Calculations on rock-salt zinc monoxide (-1.5% strain along the [111] axis, no transverse cell relaxation) with DFT (r2SCAN) yield a mean nearest-neighbour distance of 2.123 Å, a shortest O–X distance (X in the first shell) of 2.123 Å and a maximum first-shell O–neighbour separation r_max of 2.123 Å.

Calculations on Sc3S2 in R-3m ([11-20]–[0001] shear strain: +2.25%) with DFT (r2SCAN) yield a mean nearest-neighbour distance of 2.570 Å, a shortest S–X distance (X in the first shell) of 2.569 Å and a maximum first-shell S–neighbour separation r_max of 2.614 Å.

Calculations on Lu2In2S in R-3m (on the lattice of Sc2In2S) with DFT (PBEsol) yield a mean nearest-neighbour distance of 2.607 Å and an average Lu-site bond length (3 nearest neighbors) of 2.543 Å.

With DFT (r2SCAN), we obtain for TaNbAsP in Pc (+1.5% biaxial strain in the (010) plane, other dimensions held) a mean nearest-neighbour distance of 2.579 Å, a shortest P–X distance (X in the first shell) of 2.569 Å and a maximum first-shell P–neighbour separation r_max of 2.645 Å.

With DFT (r2SCAN), we obtain for NaCdPSe4 in I-4 (constrained to the NaCdPS4 lattice) a mean nearest-neighbour distance of 2.333 Å and an average first-shell bond length around the Se site of 2.205 Å.

Calculations on Sr2CdSe2F2 in P-4m2 (on the lattice of Ba2CdSe2F2) with DFT (r2SCAN) yield a mean nearest-neighbour distance of 2.643 Å and an average Sr-site bond length (4 nearest neighbors) of 2.551 Å.

With r2SCAN+rVV10, we obtain for Mo3S4Se2 in P3m1 (constrained to the Zr3S4Se2 lattice) (remark: doubtful: two programs disagree under rVV10) a mean nearest-neighbour distance of 2.509 Å and an average Mo-site bond length (6 nearest neighbors) of 2.531 Å.

With DFT (r2SCAN), we obtain for CdPbAs2 in P-4m2 (constrained to the CdSnAs2 lattice) a mean nearest-neighbour distance of 2.619 Å and an average Pb-site bond length (4 nearest neighbors) of 2.688 Å.

With hybrid DFT (HSE06), we obtain for In3AsS3 in Cm (+4.5% strain along the [001] axis, no transverse cell relaxation) a mean nearest-neighbour distance of 2.483 Å, a shortest In–X distance (X in the first shell) of 2.401 Å and a maximum first-shell In–neighbour separation r_max of 2.656 Å.

With DFT (r2SCAN), we obtain for NaLi3Sr2S4 in Cm (constrained to the NaLi3Sr2Se4 lattice) a mean nearest-neighbour distance of 2.703 Å and an average first-shell bond length around the S site of 2.857 Å.

Calculations on Zr3Ag2PdAl3 in P-62m (on the lattice of Zr3Rh2PdAl3) with DFT (PBEsol) yield a mean nearest-neighbour distance of 2.656 Å and an average Ag-site bond length (9 nearest neighbors) of 2.764 Å.

Calculations on PbSi3CGe3 in Pmm2 (ε_biax = +3.6% in the (100) plane, all other strains zero) with DFT (r2SCAN) yield a mean nearest-neighbour distance of 2.230 Å, a shortest C–X distance (X in the first shell) of 1.930 Å and a maximum first-shell C–neighbour separation r_max of 1.930 Å.